Q: What does vdW-DF-cx give for monoclinic Mg$_3$GeO$_4$ (Cm)?
A: The theoretical band-gap energy is 2.0 eV.

Q: What does PBE give for rhombohedral zinc silicon nitride (R3m) ((0001) in-plane biaxial strain of +2.4%, no out-of-plane cell relaxation)?
A: The theoretical band-gap energy is 0.5 eV.

Task: estimate the PBEsol result for Ti3VSi4 (Pmmm).
Answer: E$_{form}$ -0.6 eV/atom

Task: estimate the r2SCAN result for trigonal MnFeCo$_4$Ni$_2$ (P3m1) ((0001) in-plane biaxial strain of +2%, no out-of-plane cell relaxation).
Answer: DOS within ~0.2 eV of E$_F$ 0.610 states/eV per atom, spin polarisation near the Fermi level -52.24 % and maximum local spin moment 3.178 μ_B